DFT results

Calculations on Ti2SiGe in Pmmm (+3% biaxial strain in the (001) plane, other dimensions held) with PET-OMat-S (machine-learned potential) yield a strain energy per atom of 27.92 meV atom⁻¹ and an average in-plane normal stress (+ tensile, − compressive) of 8.946 GPa. Calculations on CoMgO2 in Pmn21 (ε_biax = +2% in the (010) plane) with PET-OMat-S (machine-learned potential) yield a strain energy per atom of 4.765 meV atom⁻¹ and an average in-plane normal stress (+ tensile, − compressive) of 3.078 GPa. With PET-OMat-S (machine-learned potential), we obtain for perovskite potassium trifluoromagnesate in Pm-3m (-1.5% [110] uniaxial strain) a strain energy per atom of 1.028 meV atom⁻¹ and a uniaxial normal stress (compression negative) of -1.658 GPa. Calculations on Ga2TeSe in R3m (-3.6% biaxial strain in the (0001) plane) with PET-OMAD-S+D3(BJ) (machine-learned potential) yield a strain energy per atom of 21.78 meV atom⁻¹ and an average in-plane normal stress (+ tensile, − compressive) of -4.112 GPa. Calculations on quartz-type germanium oxide (-1.5% [1-100] uniaxial strain) with rigid-ion Morse (force field) yield a strain energy per atom of 0.465 meV atom⁻¹ and a uniaxial normal stress (compression negative) of -0.589 GPa. Calculations on AlGa3InN5 in Cm (+2% [100] uniaxial strain) with PBE yield a strain energy per atom of 4.369 meV atom⁻¹ and a uniaxial normal stress (compression negative) of 5.808 GPa. With PET-OMAD-S (machine-learned potential), we obtain for MgZnO2 in P3m1 (-1% uniaxial strain along [1-100]) a strain energy per atom of 0.424 meV atom⁻¹ and a uniaxial normal stress (compression negative) of -1.129 GPa. With optB88-vdW, we obtain for Sb2Te3 in R-3m (+2% biaxial strain in the (0001) plane) a strain energy per atom of 5.081 meV atom⁻¹ and an average in-plane normal stress (+ tensile, − compressive) of 1.164 GPa. With r2SCAN, we obtain for sodium octafluoroprotactinate (Na3PaF8) in I4/mmm (-1.2% [001] uniaxial strain) a strain energy per atom of 0.588 meV atom⁻¹ and a uniaxial normal stress (compression negative) of -1.179 GPa. With SevenNet-l3i5 (machine-learned potential), we obtain for Mg2CdPAs in P3m1 (-1.2% biaxial strain in the (0001) plane) a strain energy per atom of 2.074 meV atom⁻¹ and an average in-plane normal stress (+ tensile, − compressive) of -1.335 GPa. Calculations on Mg3ZnO4 in Cmmm (+2.4% biaxial strain in the (001) plane) with PBE yield a strain energy per atom of 11.46 meV atom⁻¹ and an average in-plane normal stress (+ tensile, − compressive) of 7.576 GPa. With SevenNet-l3i5 (machine-learned potential), we obtain for CoGa3 in P42/mnm (-1% uniaxial strain along [100]) a strain energy per atom of 0.414 meV atom⁻¹ and a uniaxial normal stress (compression negative) of -0.818 GPa. Calculations on AlInO3 in Imma (ε_biax = -1% in the (010) plane) with CHGNet 0.3.0+D3(BJ) (machine-learned potential) yield a strain energy per atom of 2.425 meV atom⁻¹ and an average in-plane normal stress (+ tensile, − compressive) of -4.087 GPa. Calculations on Al2PAs in P3m1 (-0.8% uniaxial strain along [0001]) with GFN1-xTB (tight binding) yield a strain energy per atom of 0.524 meV atom⁻¹ and a uniaxial normal stress (compression negative) of -0.986 GPa. Calculations on tungsten(VI) sulfide (WS3) in Pm-3m (biaxially strained by +2.4% in the (111) plane, cell otherwise fixed) with PBEsol yield a strain energy per atom of 18.35 meV atom⁻¹ and an average in-plane normal stress (+ tensile, − compressive) of 4.790 GPa. Calculations on Ni5Fe2 in R-3m (ε_biax = +1.5% in the (11-20) plane) with MACE-MPA-0 (machine-learned potential) yield a strain energy per atom of 5.774 meV atom⁻¹ and an average in-plane normal stress (+ tensile, − compressive) of 5.385 GPa.